DFT results

K5PtAgO2 (space group P4/mmm) was studied in GGA-PBEsol, where its average volume per atom equals 28.6 Å3/atom.
Within DFT-LDA, Ba2YZrO6 (space group C2/m) (at p = 15 GPa) (remark: doubtful: the average over energy may be far from the value at the Fermi level itself, and can even change the other way) is found to have a near-Fermi-level density of states (DOS, window half-width ≈ 0.2 eV) of 1.028 states/eV per atom.
Y2ScInAs4 (space group I-4m2) was studied in GGA-PBEsol, where its average volume per atom equals 22.9 Å3/atom.
Within SCAN+rVV10, AgSmS2 (space group R-3m) is found to have an average volume per atom of 21.4 Å3/atom.
Within AM05+U, MnAs2O6 (space group P-31m) (120° spin spiral) is found to have a largest local magnetic moment (spin contribution) of 4.666 μ_B and an E − E(FM start) of -3.509 meV per Mn atom.
SbAlO3 (space group Cm) was studied in r2SCAN+rVV10, where its electron effective mass equals 0.41 m_e.
Within MACE-MPA-0+D3(BJ) (machine-learned potential), KTlC2O6 (space group R-3) (remark: without LO-TO splitting) is found to have a maximum zone-center phonon frequency (no LO-TO splitting) of 1321 cm^-1.
TiNi5 (space group C2/m) was studied in DFT-LDA (remark: doubtful: it includes the strain energy of another functional's geometry), where its energy per atom referenced to the Cmmm structure equals 12.73 meV/atom.
Within r2SCAN meta-GGA, RhTeBr (space group P3m1) is found to have an electron effective mass of 0.87 m_e.
Within PBEsol+D3, Sr2Ca2MgCdP4 (space group Cm) (-1% uniaxial deformation along [100]) is found to have a theoretical band gap of 1.09 eV.
ordered Ge1.5Si1.5N4 (space group R3) was studied in r2SCAN meta-GGA, where its electron effective mass equals 0.36 m_e.
Sc3RuRh2Ga3 (space group P-62m) was studied in r2SCAN meta-GGA, where its enthalpy of formation equals -0.85 eV atom⁻¹.